Task: estimate the ωB97M-V/SMD//B3LYP-D4 result for the second transition state in the aqueous cleavage of the Si-N bond of Si(NH2)3-NHCH3 (a cluster model of SiCN) by acid hydrolysis with H3O⁺ (3 further explicit waters, etchant at 1 mol/L, associative path; at this point: 3 H transfers).
Answer: Si–N(leaving group) Wiberg bond index 0.39, intrinsic atomic orbital (IAO) charge on the Si center 1.72 e and partial charge on the leaving nitrogen from intrinsic atomic orbital analysis -0.62 e

Task: estimate the ωB97M-V/SMD//B3LYP-D4 result for the seventh intermediate in the aqueous cleavage of the Si-N bond of Si(NH2)2(OH)-NHSiH3 (a cluster model of silicon nitride) by water (helped by H2PO4⁻) (3 further explicit waters, etchant at 1 mol/L, associative path; at this point: adduct).
Answer: Si–N(leaving group) Wiberg bond index 0.44, intrinsic atomic orbital (IAO) charge on the Si center 1.77 e and partial charge on the leaving nitrogen from intrinsic atomic orbital analysis -0.95 e

Task: estimate the ωB97M-V/SMD//B3LYP-D4 result for the intermediate in the aqueous cleavage of the Si-N bond of Si(OH)3-NH2 (a cluster model of silicon nitride) by H2SO4 (3 further explicit waters, etchant at 1 mol/L, its parts already together, associative path; at this point: adduct).
Answer: Si–N(leaving group) Wiberg bond index 0.44, intrinsic atomic orbital (IAO) charge on the Si center 1.86 e and partial charge on the leaving nitrogen from intrinsic atomic orbital analysis -0.76 e

Task: estimate the ωB97M-V/SMD//B3LYP-D4 result for the first intermediate on the Si–N cleavage pathway for HF2⁻ attack on the SiN_x model cluster Si(OH)3-NHSiF3 in water (3 further explicit waters, etchant at 1 mol/L, associative path; at this point: adduct).
Answer: Si–N(leaving group) Wiberg bond index 0.68, intrinsic atomic orbital (IAO) charge on the Si center 1.89 e, partial charge on the leaving nitrogen from intrinsic atomic orbital analysis -1.22 e and new-bond Si–F Wiberg index 0.46

Q: What does ωB97M-V/SMD//B3LYP-D4 give for the first intermediate in the aqueous cleavage of the Si-N bond of Si(NH2)3-NHSiH3 (a cluster model of silicon nitride) by HF2⁻ with NH4⁺ (3 further explicit waters, etchant at 1 mol/L, its parts already together, associative path; at this point: adduct)?
A: The Si–N(leaving group) Wiberg bond index is 0.74, the intrinsic atomic orbital (IAO) charge on the Si center is 1.76 e, the partial charge on the leaving nitrogen from intrinsic atomic orbital analysis is -1.18 e and the new-bond Si–F Wiberg index is 0.46.

Task: estimate the ωB97M-V/SMD//B3LYP-D4 result for the seventh transition state in the aqueous cleavage of the Si-N bond of Si(NH2)3-NHSi(OH)3 (a cluster model of silicon nitride) by HF with H3O⁺ (3 further explicit waters, etchant at 1 mol/L, its parts already together, associative path; at this point: H transfer).
Answer: Si–N(leaving group) Wiberg bond index 0.46, intrinsic atomic orbital (IAO) charge on the Si center 1.78 e and partial charge on the leaving nitrogen from intrinsic atomic orbital analysis -0.95 e

Q: What does ωB97M-V/SMD//B3LYP-D4 give for the fourth transition state in the aqueous cleavage of the Si-N bond of Si(NH2)2F-NHSiH3 (a cluster model of silicon nitride) by H2F3⁻ (3 further explicit waters, etchant at 1 mol/L, associative path; at this point: 2 H transfers)?
A: The Si–N(leaving group) Wiberg bond index is 0.65, the intrinsic atomic orbital (IAO) charge on the Si center is 1.84 e and the partial charge on the leaving nitrogen from intrinsic atomic orbital analysis is -1.20 e.

Q: What does ωB97M-V/SMD//B3LYP-D4 give for the third intermediate in the aqueous cleavage of the Si-N bond of Si(NH2)2F-NHSiH3 (a cluster model of silicon nitride) by water (helped by H3PO4) (3 further explicit waters, etchant at 1 mol/L, associative path; at this point: adduct)?
A: The Si–N(leaving group) Wiberg bond index is 0.65, the intrinsic atomic orbital (IAO) charge on the Si center is 1.80 e and the partial charge on the leaving nitrogen from intrinsic atomic orbital analysis is -1.16 e.

Q: What does ωB97M-V/SMD//B3LYP-D4 give for the second intermediate in the aqueous cleavage of the Si-N bond of Si(OH)2F-NHSiH3 (a cluster model of silicon nitride) by acid hydrolysis with H3O⁺ (3 further explicit waters, etchant at 1 mol/L, associative path; at this point: adduct)?
A: The Si–N(leaving group) Wiberg bond index is 0.41, the intrinsic atomic orbital (IAO) charge on the Si center is 1.91 e and the partial charge on the leaving nitrogen from intrinsic atomic orbital analysis is -0.93 e.

Task: estimate the ωB97M-V/SMD//B3LYP-D4 result for the fifth transition state in the aqueous cleavage of the Si-N bond of Si(NHSiH3)F2-NHSiH3 (a cluster model of silicon nitride) by HF with H3O⁺ (3 further explicit waters, etchant at 1 mol/L, its parts already together, associative path; at this point: H transfer).
Answer: Si–N(leaving group) Wiberg bond index 0.45, intrinsic atomic orbital (IAO) charge on the Si center 1.92 e and partial charge on the leaving nitrogen from intrinsic atomic orbital analysis -0.93 e

Task: estimate the ωB97M-V/SMD//B3LYP-D4 result for the fifth intermediate in the aqueous cleavage of the Si-N bond of Si(NH2)3-NHSiH3 (a cluster model of silicon nitride) by water (helped by H3PO4) (3 further explicit waters, etchant at 1 mol/L, associative path; at this point: adduct).
Answer: Si–N(leaving group) Wiberg bond index 0.43, intrinsic atomic orbital (IAO) charge on the Si center 1.73 e, partial charge on the leaving nitrogen from intrinsic atomic orbital analysis -0.93 e and new-bond Si–O Wiberg index 0.69

Task: estimate the ωB97M-V/SMD//B3LYP-D4 result for the first transition state in the aqueous cleavage of the Si-N bond of Si(NHSiH3)3-NH2 (a cluster model of silicon nitride) by H3PO4 with H3O⁺ (3 further explicit waters, etchant at 1 mol/L, its parts already together, associative path; at this point: Si-O forms).
Answer: Si–N(leaving group) Wiberg bond index 0.52, intrinsic atomic orbital (IAO) charge on the Si center 1.73 e, partial charge on the leaving nitrogen from intrinsic atomic orbital analysis -0.76 e and Wiberg bond order of the Si–O bond being formed 0.17

Task: estimate the ωB97M-V/SMD//B3LYP-D4 result for the second intermediate in the aqueous cleavage of the Si-N bond of SiF2-NH in the ring SiF2NH(SiH2NH)2 (a cluster model of silicon nitride) by HF with H3O⁺ (3 further explicit waters, etchant at 1 mol/L, its parts already together, associative path; at this point: adduct).
Answer: Si–N(leaving group) Wiberg bond index 0.43, intrinsic atomic orbital (IAO) charge on the Si center 1.95 e and partial charge on the leaving nitrogen from intrinsic atomic orbital analysis -0.95 e

Task: estimate the ωB97M-V/SMD//B3LYP-D4 result for the third intermediate in the aqueous cleavage of the Si-N bond of Si(NH2)3-N(SiH3)2 (a cluster model of silicon nitride) by two HF (3 further explicit waters, etchant at 1 mol/L, its parts already together, associative path; at this point: adduct).
Answer: Si–N(leaving group) Wiberg bond index 0.60, intrinsic atomic orbital (IAO) charge on the Si center 1.79 e and partial charge on the leaving nitrogen from intrinsic atomic orbital analysis -1.32 e

Task: estimate the ωB97M-V/SMD//B3LYP-D4 result for the second intermediate in the aqueous cleavage of the Si-N bond of Si(OPO(OH)2)(OH)2-NHSiH3 (a cluster model of nitride in phosphoric acid) by acid hydrolysis with H3O⁺ (3 further explicit waters, etchant at 1 mol/L, associative path; at this point: adduct).
Answer: Si–N(leaving group) Wiberg bond index 0.42, intrinsic atomic orbital (IAO) charge on the Si center 1.86 e and partial charge on the leaving nitrogen from intrinsic atomic orbital analysis -0.93 e

Task: estimate the ωB97M-V/SMD//B3LYP-D4 result for the first transition state in the aqueous cleavage of the Si-N bond of Si(NHSiH3)(OH)2-NHSiH3 (a cluster model of silicon nitride) by HF with H3O⁺ (3 further explicit waters, etchant at 1 mol/L, its parts already together, associative path; at this point: Si-F forms).
Answer: Si–N(leaving group) Wiberg bond index 0.84, intrinsic atomic orbital (IAO) charge on the Si center 1.85 e, partial charge on the leaving nitrogen from intrinsic atomic orbital analysis -1.19 e and Wiberg bond order of the Si–F bond being formed 0.10